PBE0@PBE predicts that BaPbZr₂O₆ in Amm2 has a calculated E_gap of 5.9 eV.
PBE+D3(BJ) gives MoTaS₄ in P6̄m2 (lattice parameters set to MoReS₄ values) a calculated E_gap of 0.0 eV.